Computed values

Na4CuCl5 [R3m] was studied in r²SCAN, where its enthalpy of formation equals -1.67 eV per atom.
Rb2CaMgSb2 [P-4m2] was studied in PBEsol, where its enthalpy of formation equals -0.69 eV per atom.